## triclinic Zn5HgS6 [P1]
r²SCAN results
density: 5.344 g/cm³
mean distance to the nearest neighbour: 2.360 Å
lattice constant a: 3.841 Å
lattice constant b: 6.578 Å
lattice constant c: 9.601 Å
mean distance from the S site to its first shell of neighbours: 2.411 Å